| Compound | Space group | System | Functional | Remark | Result |
|---|---|---|---|---|---|
| cubic perovskite KCaCl₃ | - | free holes | HSE06 + SOC | - | Seebeck coefficient S at T = 300 K and doping concentration 1e+18 cm⁻³ 730 uV/K; Seebeck coefficient S at T = 300 K and doping concentration 1e+19 cm⁻³ 532 uV/K; Seebeck coefficient S at T = 300 K and doping concentration 1e+20 cm⁻³ 334 uV/K; Seebeck coefficient S at T = 300 K and doping concentration 1e+21 cm⁻³ 144 uV/K |
| Rb2O2 | Immm | holes | r2SCAN + SOC | - | Seebeck coefficient S at T = 300 K and doping concentration 1e+18 cm⁻³ 629 uV/K; Seebeck coefficient S at T = 300 K and doping concentration 1e+19 cm⁻³ 431 uV/K; Seebeck coefficient S at T = 300 K and doping concentration 1e+20 cm⁻³ 239 uV/K; Seebeck coefficient S at T = 300 K and doping concentration 1e+21 cm⁻³ 85 uV/K |
| Li3AlH6 | R-3 | holes | HSE06 + SOC | - | Seebeck coefficient S at T = 300 K and doping concentration 1e+18 cm⁻³ 661 uV/K; Seebeck coefficient S at T = 300 K and doping concentration 1e+19 cm⁻³ 463 uV/K; Seebeck coefficient S at T = 300 K and doping concentration 1e+20 cm⁻³ 267 uV/K; Seebeck coefficient S at T = 300 K and doping concentration 1e+21 cm⁻³ 95 uV/K |
| NaCl-type SnSe | - | free holes | r2SCAN + SOC | The undoped crystal's own electrons and holes change the coefficient by 10 μV/K or more up to 10¹⁸ per cm³ at 300 K, up to 10¹⁹ at 600 K and up to 10²⁰ at 900 K, and the second set's often at heavier doping and lower temperature too. Those values, of which some even have their sign reversed, hang on the gap, and on giving electrons and holes the same relaxation time. r2SCAN usually makes a gap too narrow. HSE06 gives these bands a gap of 0.20 eV | Seebeck coefficient S at T = 300 K and doping concentration 1e+18 cm⁻³ 166 uV/K; Seebeck coefficient S at T = 300 K and doping concentration 1e+19 cm⁻³ 268 uV/K; Seebeck coefficient S at T = 300 K and doping concentration 1e+20 cm⁻³ 98 uV/K; Seebeck coefficient S at T = 300 K and doping concentration 1e+21 cm⁻³ 45 uV/K |
| ilmenite-type TlSbO3 | R-3 | holes | HSE06 + SOC | - | Seebeck coefficient S at T = 300 K and doping concentration 1e+18 cm⁻³ 452 uV/K; Seebeck coefficient S at T = 300 K and doping concentration 1e+19 cm⁻³ 259 uV/K; Seebeck coefficient S at T = 300 K and doping concentration 1e+20 cm⁻³ 97 uV/K; Seebeck coefficient S at T = 300 K and doping concentration 1e+21 cm⁻³ 38 uV/K |
| Ca₂Ag₃AsO₆ | C2/m | free holes | HSE06 + SOC | - | Seebeck coefficient S at T = 300 K and doping concentration 1e+18 cm⁻³ 578 uV/K; Seebeck coefficient S at T = 300 K and doping concentration 1e+19 cm⁻³ 381 uV/K; Seebeck coefficient S at T = 300 K and doping concentration 1e+20 cm⁻³ 195 uV/K; Seebeck coefficient S at T = 300 K and doping concentration 1e+21 cm⁻³ 85 uV/K |
| indium aluminum oxide InAlO₃ | P6₃/mmc | free holes | HSE06 + SOC | - | Seebeck coefficient S at T = 300 K and doping concentration 1e+18 cm⁻³ 714 uV/K; Seebeck coefficient S at T = 300 K and doping concentration 1e+19 cm⁻³ 516 uV/K; Seebeck coefficient S at T = 300 K and doping concentration 1e+20 cm⁻³ 320 uV/K; Seebeck coefficient S at T = 300 K and doping concentration 1e+21 cm⁻³ 150 uV/K |
| GaSiTe3 | P-31m | holes | HSE06 + SOC | - | Seebeck coefficient S at T = 300 K and doping concentration 1e+18 cm⁻³ 372 uV/K; Seebeck coefficient S at T = 300 K and doping concentration 1e+19 cm⁻³ 188 uV/K; Seebeck coefficient S at T = 300 K and doping concentration 1e+20 cm⁻³ 82 uV/K; Seebeck coefficient S at T = 300 K and doping concentration 1e+21 cm⁻³ 65 uV/K |
| lutetium hafnium oxide Lu₂Hf₂O₇ | C2/m | conduction electrons | r2SCAN + SOC | - | Seebeck coefficient S at T = 300 K and doping concentration 1e+18 cm⁻³ -396 uV/K; Seebeck coefficient S at T = 300 K and doping concentration 1e+19 cm⁻³ -206 uV/K; Seebeck coefficient S at T = 300 K and doping concentration 1e+20 cm⁻³ -64 uV/K |
| aluminum titanium oxide Al₄TiO₈ | C2/m | conduction electrons | HSE06 + SOC | - | Seebeck coefficient S at T = 300 K and doping concentration 1e+18 cm⁻³ -696 uV/K; Seebeck coefficient S at T = 300 K and doping concentration 1e+19 cm⁻³ -497 uV/K; Seebeck coefficient S at T = 300 K and doping concentration 1e+20 cm⁻³ -298 uV/K; Seebeck coefficient S at T = 300 K and doping concentration 1e+21 cm⁻³ -94 uV/K |
| Hg(NH2)Cl | Pmma | electrons | HSE06 + SOC | - | Seebeck coefficient S at T = 300 K and doping concentration 1e+18 cm⁻³ -425 uV/K; Seebeck coefficient S at T = 300 K and doping concentration 1e+19 cm⁻³ -232 uV/K; Seebeck coefficient S at T = 300 K and doping concentration 1e+20 cm⁻³ -78 uV/K |
| calcium gallium tantalum oxide CaGaTaO₅ | C2/c | free holes | r2SCAN + SOC | - | Seebeck coefficient S at T = 300 K and doping concentration 1e+18 cm⁻³ 696 uV/K; Seebeck coefficient S at T = 300 K and doping concentration 1e+19 cm⁻³ 498 uV/K; Seebeck coefficient S at T = 300 K and doping concentration 1e+20 cm⁻³ 302 uV/K; Seebeck coefficient S at T = 300 K and doping concentration 1e+21 cm⁻³ 126 uV/K |